Simulation summary

NiPt2Al3 (space group P-3m1)
functional: DFT (r2SCAN)
net spin moment: 0.00 μB/atom

Cs$_3$BiO$_4$ (space group I-42m)
functional: r2SCAN+rVV10
net spin moment: 0.00 μB/atom

URuIr2 (space group P4/mmm)
functional: DFT (r2SCAN)
ΔH$_f$: -0.63 eV per atom

Cu$_5$Ti$_2$I$_{13}$ (space group P1)
functional: r2SCAN+rVV10
E$_{hull}$ (compound itself excluded from the hull): 26 meV atom⁻¹

Sr$_3$WO$_6$ (space group Fm-3m)
functional: hybrid DFT (HSE06)
calculated band-gap energy: 4.27 eV

orthorhombic LaTiO$_3$ (space group Pnma), treated as non-magnetic
functional: DFT (PBE)
B$_0$: 171 GPa

Cr3GeC (space group Cmcm)
functional: DFT (r2SCAN)
B$_0$: 139 GPa

KLi(N3)2 (space group C2)
functional: DFT (r2SCAN)
cell volume per atom: 14.9 Å^3/atom

Mn$_3$TaO$_6$ (space group P1)
functional: r2SCAN+U
net spin moment: 0.40 μB/atom

BaCaAu2Ge2 (space group P-3m1)
functional: DFT (PBE)
density ρ: 8.01 g cm⁻³
E$_{hull}$ (compound itself excluded from the hull): 20 meV atom⁻¹
cohesive energy (E$_{coh}$): 3.57 eV per atom
DOS at E$_F$: 0.43 per eV per atom

HgO (space group P3$_2$21)
functional: r2SCAN+rVV10
calculated band-gap energy: 1.57 eV
measured: HgO (Pnma): band gap = 2.2 eV

SO3 (space group P21/c)
functional: hybrid DFT (HSE06)
calculated minimum direct energy gap: 7.59 eV

NiScO$_3$ (space group R3)
functional: r2SCAN+U
largest atomic magnetic moment: 1.57 μB
saturation magnetisation μ_0M_s: 0.23 T
energetic preference for ferromagnetism over the lowest-lying alternative ordering: 24 meV per magnetic atom

orthorhombic BaVS$_3$ (space group Cmc2$_1$)
functional: a test of r2SCAN+rVV10's magnetic order (no splitting calculated)
HSE06-calculated average altermagnetic (AM) splitting of opposite-spin bands: 0.000 eV

AgBiSnSe3 (space group C2/m)
functional: r2SCAN+rVV10
density ρ: 7.35 g cm⁻³
cohesive energy (E$_{coh}$): 3.23 eV per atom

KCaI$_3$ (space group Cmcm)
functional: vdW-DF-cx
net spin moment: 0.00 μB/atom

Ca$_2$CdTeO$_6$ (space group P2$_1$/c)
functional: DFT (r2SCAN)
net spin moment: 0.00 μB/atom

Re2Se3S (space group P-1)
functional: r2SCAN+rVV10
E$_{hull}$ (compound itself excluded from the hull): 25 meV atom⁻¹
cohesive energy (E$_{coh}$): 5.03 eV per atom

Hg$_2$AuS$_2$F (space group C2)
functional: r2SCAN with spin-orbit coupling
valley splitting energy at the top of the valence band with the r2SCAN meta-GGA: 0.000 meV

K$_2$NiTe$_2$ (space group Immm)
functional: DFT (PBE)
ΔH$_f$: -0.66 eV per atom

CsZn2(BO3)F2 (space group R32)
functional: hybrid DFT (HSE06)
net spin moment: 0.00 μB/atom

Mg2Mn3O8 (space group R-3m)
functional: r2SCAN+U
cell volume per atom: 10.2 Å^3/atom

rock-salt EuSe (space group Fm-3m)
functional: r2SCAN+U, with Eu²⁺ and U = 5 eV
position of the lowest unoccupied 4f level (r2SCAN+U): 9.6 eV
position of the highest occupied 4f level (r2SCAN+U): -0.7 eV

La$_2$Hf$_4$O$_{11}$ (space group C2)
functional: DFT (r2SCAN)
density ρ: 8.88 g cm⁻³
cohesive energy (E$_{coh}$): 7.51 eV per atom